First-principles data

chalcopyrite BeCN2
functional: r2SCAN+rVV10
ρ: 3.35 g/cm^3
E_compound − E_competing phases: 112 meV atom⁻¹
cohesive energy per atom: 5.83 eV/atom

CdIn2SnBi4 (I-42m)
functional: r2SCAN+rVV10
bulk elastic modulus: 38 GPa

Se4Sr2Zr (Pbcn)
functional: r2SCAN meta-GGA
magnetic moment: 0.00 μB/atom

ZrTi3Mn6Co2 (P3m1)
functional: r2SCAN meta-GGA
computed band-gap energy: 0.00 eV

CrF4Zn (P21/c)
functional: r2SCAN+U
volume: 12.2 Å^3/atom

C2CuF12Fe2GeO4 (C2/m)
functional: r2SCAN+rVV10
formation energy from the elements: -2.16 eV/atom

VZn (Cmmm)
functional: r2SCAN meta-GGA
max. atomic moment: 0.69 μB
net magnetization: 0.00 T
spin polarization ratio at the Fermi energy (absolute value): 0.00 %
energy by which FM order is favored over the best competing order: -11.6 meV per magnetic atom

Co5AsO8 (C2/m)
functional: r2SCAN+U
computed band-gap energy: 0.90 eV

FeMnO2 (C2/m)
functional: r2SCAN+U
max. atomic moment: 4.17 μB
net magnetization: 0.00 T
energy by which FM order is favored over the best competing order: -58 meV per magnetic atom

AlF7Se (P1)
functional: r2SCAN meta-GGA
magnetic moment: 0.00 μB/atom

Fe3ScSiTi (11-20) surface (P63mc)
functional: r2SCAN meta-GGA
surface energy σ: 2.29 J/m2

CuHgPCl (P21/c)
functional: r2SCAN+rVV10
ρ: 6.51 g/cm^3
E_compound − E_competing phases: 136 meV atom⁻¹
cohesive energy per atom: 2.74 eV/atom
D(E_F): 0.02 per eV per atom

AlCuFeGe (F-43m), double counting: fixed, bands: pbesol, kelvin: 600
functional: PBEsol+DMFT at 600 K with a fixed double counting, paramagnetic
charge gap of the paramagnetic DMFT solution: 0.0 eV
m*/m_DFT from DMFT: 2.07
DMFT Sommerfeld coefficient per mole of formula units: 16.8 mJ/(mol K²)
largest long-lived local moment along one axis in paramagnetic DMFT: 0.86 μB
max. local √⟨m_z²⟩ (DMFT): 1.79 μB

Cu2GaAl3P2Se4 (C2), (010) surface
functional: r2SCAN+rVV10
surface energy σ: 0.49 J/m2

IIn3Te4 (C2)
functional: r2SCAN+rVV10
volume: 37.4 Å^3/atom

AuMn3 (Fm-3m)
functional: r2SCAN meta-GGA
volume: 15.8 Å^3/atom

AgInSe3Zn (Cm)
functional: HSE06, with r2SCAN's spin-orbit correction
computed cell absorber E_g: 0.94 eV

C14Fe6La7Li (Amm2)
functional: r2SCAN meta-GGA
ρ: 6.11 g/cm^3
E_compound − E_competing phases: 42 meV atom⁻¹
cohesive energy per atom: 6.05 eV/atom
D(E_F): 0.25 per eV per atom

InSe2Tl (I4/mcm)
functional: HSE06+D3
formation energy from the elements: -0.62 eV/atom

B4CoMn (Pmn21)
functional: r2SCAN meta-GGA
volume: 7.2 Å^3/atom

AlP2Sc (P3m1)
functional: r2SCAN+rVV10
volume: 19.6 Å^3/atom

Os3Si2TaZr3 (P-62m)
functional: r2SCAN meta-GGA
bulk elastic modulus: 211 GPa

CMn4V4 (P4/mmm)
functional: r2SCAN meta-GGA
volume: 12.2 Å^3/atom

Au2HgAs2 (Cmcm)
functional: r2SCAN+rVV10
modulus of rigidity (G): 16 GPa
Young's modulus: 43 GPa